DFT results

According to DD-RSH-CAM, a Se monovacancy in CdZn4Se4S (Imm2, no. 44) (site 4d at 0 0.3 0.27) (remark: further charges may be stable) has a charge-state transition level (0/+2) referenced to the VBM of 1.85 eV and a charge-state transition level (0/+2) under the CBM of 1.05 eV.